Calculated properties

- V-Co-Au compound VCoAu (space group #129): DFT (PBEsol) (remark: the magnetic order is undecided) net magnetization 0.00 μ_B/atom
- Fe-Co-Rh compound Fe3Co2Rh (space group #123): r²SCAN+rVV10 net magnetization 2.33 μ_B/atom
- Y-Rh-Au-Hg compound Y2Rh3AuHg2 (space group #115), (112) facet: r²SCAN+rVV10 electron work function 4.05 eV
- cesium mercury sulfide (Cs2HgS2) (space group #139): r²SCAN+rVV10 calculated electronic band gap 2.40 eV
- lanthanum zinc phosphide (La4Zn5P) (space group #63): DFT (r2SCAN) (remark: the magnetic order is undecided) maximum magnetic moment on an individual atom 0.22 μB, saturation magnetic polarisation Js 0.09 T, absolute value of the spin polarization at EF 17 %
- ZrTi2Si (space group P42/n): DFT (r2SCAN) theoretical density 4.95 g/cc, formation energy with respect to competing phases 109 meV per atom, cohesive energy 5.45 eV/atom, Fermi-level density of states 0.69 per eV per atom
- manganese tin vanadium oxide (MnSnVO6) (space group #60): r²SCAN+U+rVV10 formation energy from the elements -2.09 eV/atom
- MgZrAs2Se6 (space group R-3m): r²SCAN+rVV10 theoretical density 5.23 g/cc, formation energy with respect to competing phases 40 meV per atom, cohesive energy 3.81 eV/atom
- NbMnSi (space group P-62m): DFT (PBEsol) calculated electronic band gap 0.00 eV
- manganese hafnium oxide (MnHfO3) (space group #185), (0001) facet: r²SCAN+U (remark: may be polar) surface formation energy 1.12 J/m²
- MnAlB4 (space group P6/mmm): DFT (r2SCAN) formation energy from the elements -0.18 eV/atom
- manganese iron indium oxide (MnFe3In4O12) (space group #51): r²SCAN+U+rVV10 theoretical density 6.21 g/cc, formation energy with respect to competing phases 8 meV per atom
- B5C2 (space group Cc): DFT (r2SCAN) theoretical density 2.58 g/cc, formation energy with respect to competing phases 76 meV per atom, cohesive energy 6.63 eV/atom
- CsBa3PbBi (space group Pmc21), (110) surface: r²SCAN+rVV10 surface formation energy 0.47 J/m²
- VTi2TeSe4 (space group #194): r²SCAN+rVV10 net magnetization 0.00 μ_B/atom
- indium molybdenum oxide (InMoO) (space group #113): DFT (r2SCAN) formation energy from the elements -0.91 eV/atom